Computed values

- bare Cu(100), reaction HfCl4 → HfCl3* + Cl* at a full inhibitor layer of butanethiol (bound by BuSH → C4H9S* + ½ H2; 5.9 per nm²), 1.01 nm² cell: r2SCAN+rVV10 (remark: not checked against measurements; includes a rearrangement of the surface; the inhibitors move aside, over an unknown barrier) reaction energy before product desorption, relative to the separated reactants 0.97 eV